Calculated properties

crystal & symmetry & system & functional & remark & result \\
\hline
clean GaAs(110) surface & - & S atom (bonded to H and C, and to Ga of the surface) of intact adsorbed EtSH, coverage 0.74 per nm² & PBEsol ΔSCF on r2SCAN+rVV10 geometries & not checked against measurements & S 2p3/2 binding energy shift vs. S bound to H and C in gaseous EtSH -0.72 eV \\
Al in place of one Si atom 2.5 Å below the Si-terminated tetragonal WSi2(112) surface & - & - & rev-vdW-DF2 & this method missed its lab check on pure metals & Al_Si defect formation energy with chemical potentials from solid Al and solid Si 0.19 eV; segregation energy E$_{seg}$ with respect to the same type of site at a depth of 4.4 Å (negative if this site is favoured) 0.01 eV \\
reaction NbO$_{2}$F(g) + e⁻ → NbO$_{2}$⁺(g) + F(g) + 2e⁻ & - & - & CCSD(T)//ωB97X-D3(BJ) & not checked against measurements; some of this molecule's thresholds have a large triples correction & E$_{th}$ (thermochemical, 0 K) 13.83 eV \\
gas-phase dissociation BCl3(SMe2)⁺ (in loosely held pieces) → BCl2(SMe2)⁺ + Cl & - & - & ωB97M-V//ωB97X-D3(BJ) & not checked against measurements & energy change on dissociation at 0 K 1.39 eV \\
rutile SnO2 & P42/mnm & Mn on Sn's site, in its lowest form at each charge & HSE & not checked against measurements & relaxation volume at charge +1, Fermi level at the top of the valence band -7.4 Å3; relaxation volume of the defect with charge +1, electron chemical potential at the CBM 1.4 Å3 \\
cubic yttrium oxide & Ia$\bar{3}$, No. 206 & Mo at an interstitial site & DD-RSH-CAM & a lower state may be missing; less sure for a partly filled d or f shell; an unsure finite-size correction; the host's gap may be too wide; this method missed its lab check & transition level (5+/6+) above E$_{v}$ 1.44 eV; transition level (5+/6+) below E$_{c}$ 5.64 eV \\
P6₃mc phase of GaN with 1.39% of its gallium atoms replaced by silicon (6.1×10²⁰ cm⁻³) & - & periodic array of neutral dopants, at the undoped r2SCAN lattice, no spin-orbit coupling & r²SCAN & the same calculation in HSE06 missed its lab check & Fermi level position with respect to the valence band edge (E$_{F}$ − E$_{v}$) 3.287 eV; doping-induced increase in optical bandgap 1.082 eV; optical effective mass of electrons m*$_{opt}$ 0.371 m₀; bare free-carrier plasmon energy 1.51 eV \\
the gas-phase reaction GaMe2(CF3) → GaMe2 + CF3 & - & - & a collision-limit estimate on CCSD(T)//PBE0-D3(BJ) & not checked against measurements & upper limit of log10 k∞ (k∞ in s⁻¹) at 200 °C -17.9; upper limit of log10 k∞ (k∞ in s⁻¹) at 300 °C -11.6; upper limit of log10 k∞ (k∞ in s⁻¹) at 400 °C -7.3 \\